Calculated properties

When anti-CdI2-type Ti2O in P-3m1 is calculated with PBEsol+DMFT, the max. long-lived d moment (PM state) is 0.092 μB, the maximum instantaneous local moment of a d shell is 1.576 μB and the m*/m_band is 1.222.